Simulation summary

AgMo6S8 (R-3), r2SCAN structure; HSE06; ρ₀λ product along a (constant mean free path approximation) 37.3 ×10⁻¹⁶ Ω m²; ρ₀λ product along c (constant mean free path approximation) 35.4 ×10⁻¹⁶ Ω m²; ρλ product (constant mean free path, from the direction-averaged conductivity) 36.7 ×10⁻¹⁶ Ω m²
aqueous [YF2(OH)(H2O)4] complex, capped octahedral, singlet; ωB97M-V/SMD//B3LYP-D4 with no outer waters; E(HOMO) -10.254 eV; energy of the lowest unoccupied molecular orbital (which may be diffuse) 0.503 eV; ΔE_solv (continuum model) -189.3 kJ/mol; electric dipole moment (μ) 10.51 D
aqueous [NbO(H2PO4)(OH)2(H2O)2] complex, octahedral, singlet, ligand bound by 1 phosphoryl O, protonated at phosphoryl O ×2; ligand, in any protonation state: phosphate; B3LYP-D4/C-PCM with 12 explicit outer waters; avg. d(Nb–O_phosphoryl) 2.085 Å; ⟨r(Nb–O_oxo)⟩ 1.753 Å; mean Nb–O(hydroxo) distance 1.942 Å; d_avg(Nb–OH₂) 2.280 Å; number of hydrogen bonds donated to outer-sphere water molecules 5; number of H-bonds accepted by the solute from the outer waters 5
single H trapped at an O vacancy in amorphous In–Zn–O with an In:Zn cation ratio of 1:5, avg. over sites; DD-PBE0 (remark: a learned potential made the glass; not checked against measurements); reaction energy per H atom for vacancy filling by H2 gas (negative if favourable), vacancy charge 0 empty and +1 filled, E_F at the conduction band minimum -0.41 eV; reaction energy per H atom for vacancy filling by H2 gas (negative if favourable), vacancy charge +2 empty and +1 filled, E_F at the conduction band minimum -0.81 eV
titanium diboride (P6/mmm), diffusion of interstitial Si; HSE06 on r2SCAN geometries (remark: not checked against measurements; a hybrid on so coarse a k-mesh is unreliable in a metal); migration barrier within the (001) plane 3.21 eV
amorphous Si3N4 with 4.3 NH2 and 4.3 NH per nm², reaction [C5H9O2]* + HfCp(NMe2)3 → NMe2* + [C5H9O2]Hf(C5H5)(NMe2)2 (HfCp(NMe2)3 = (cyclopentadienyl)tris(dimethylamido)hafnium) at a full inhibitor layer of pivalic acid (bound by tBuCOOH + NH2* → C5H9O2* + NH3; 3.4 per nm²), 1.16 nm² cell, gas at 10 Pa; transition-state theory on ωB97M-V//r2SCAN+rVV10 (remark: not checked against measurements; from a constrained structure, not a true saddle; its edge-sharing tetrahedra may be unusually reactive; one patch of a glass that a learned potential made; other bonds change too; the slab has a lower form; with estimated vibrations); Arrhenius activation energy at 250 °C, relative to the adsorbed state 6.46 eV; log10 of the first-order rate constant for reaction of the adsorbed species, in s⁻¹, at 250 °C -51.3; log10 γ (γ = reaction probability per collision) at 250 °C -63.0
substitutional silicon on the carbon site in the vicinity of the polar-face 4H-SiC/SiO2 interface, 5.8 Å into 4H-SiC from interface 2 (C face, (000-1), 4H-SiC/SiO2), site bonded to 4 Si; HSE06 (remark: one site in one model; shallow levels aren't counted); stable charge state at the VBM of 4H-SiC 1 e; stable charge q for a Fermi energy at the 4H-SiC conduction-band edge 0.00 e
gas-phase dissociation Mo(allyl)(CO)2 → Mo(CO)2 + allyl; PBE0-D3(BJ)//ωB97X-D3(BJ) (remark: not checked against measurements; a ground state's spin is unsure); dissociation energy at 0 K 2.92 eV
gas-phase reaction TeH(hmds) → Te + SiMe3(NHSiMe3), hmds: bis(trimethylsilyl)amido; transition-state theory on ωB97M(2)//PBE0-D3(BJ) (remark: not checked against measurements; the products need a change of spin); log10 k∞ (s⁻¹) at 200 °C -2.6; log10 k∞ (s⁻¹) at 300 °C 0.2; log10 k∞ (s⁻¹) at 400 °C 2.1
N2 on clean Cu2O(111), 0.81 intact molecules per nm²; r2SCAN+rVV10 (remark: distant slab atoms move, so it may depend on the cell's size; the surface is metastable, as it has a lower form); shortest N-Cu bond length between adsorbate and surface 1.81 Å; largest Δd(N-N) on adsorption 0.010 Å
hydrogenated amorphous silicon nitride (a-SiN:H, 20 at.% H, Si44N62H26 supercell), one CO molecule, closest guest–host pair C···H at 2.24 Å, in one cell's bottleneck centred 1.66 Å from the nearest atom of the glass without the guest; r2SCAN on r2SCAN+rVV10 geometries (remark: not checked against measurements; the glass is a bond-switching model; bonds of the glass change; for the intact gas, which may also react with the glass; the gas reacts beyond the saddle); gas permeation barrier, taken as the maximum insertion energy along the easiest path through the glass with respect to the free gas 2.93 eV; diffusion activation energy E_D (maximum along the most favourable pathway through the glass, measured from the most stable site) 2.32 eV
HBr adsorbed on chlorinated monoclinic HfO2(-111), with 2.3 terminal Cl and 6.9 bridging Cl per nm², coverage 0.76 per nm², intact; RPBE-D3//r2SCAN+rVV10 (remark: not checked against measurements); adsorption energy (negative if bound) -0.26 eV